DFT results

## K2PdH6 (Fm-3m)
MS1 results
electron effective mass: 0.63 m_e

## orthorhombic Cu2GeS2Te (Imm2)
r2SCAN meta-GGA results
electron effective mass: 0.26 m_e

## orthorhombic Pb4SSe2Te (Cmmm)
MS1 results
remark: doubtful
electron effective mass: 0.14 m_e

## Li2BaGeO4 (I-42m)
DFT (PBEsol) results
electron effective mass: 0.45 m_e

## Rb2NaInF6 (I4/m)
BLYP+D3(BJ) results
remark: doubtful
electron effective mass: 0.61 m_e

## orthorhombic NaAlH4 (sodium alanate) (Cmcm)
DFT-LDA results
electron effective mass: 0.73 m_e

## monoclinic HgPO2I (P21/m)
r2SCAN+rVV10 results
electron effective mass: 0.83 m_e

## monoclinic NaSr2LaS4 (P2/m)
mBJ results
electron effective mass: 0.97 m_e

## tetragonal In2GaAl2As5 (I-4m2)
OFR2 results
electron effective mass: 0.06 m_e

## monoclinic Cs2WO2S2 (C2/c)
mTASK results
electron effective mass: 2.86 m_e

## rhombohedral Ta2W2O11 (R-3m)
r2SCAN+D3(BJ) results
electron effective mass: 0.71 m_e

## orthorhombic ordered In0.5Ga0.5S (Pmn21)
r2SCAN meta-GGA results
electron effective mass: 0.50 m_e